r2SCAN run on 4H-SiC, B_i center, 4H polytype, charge state +2, C_3v symmetry finished: mean distance from B to 3 C neighbours (for the defect's B) = 1.673 Å, net spin moment = 1 μB